Task: estimate the DFT-HSE06 result for a Ge_S center in PtS [No. 84] (1 in 16).
Answer: theoretical widest gap in the density of states around E_F 0.989 eV and theoretical energy separation between the highest filled and lowest empty states 0.989 eV
Experiment gives undoped PtS (P42/mmc) a band gap of 0.64 eV (thermal gap).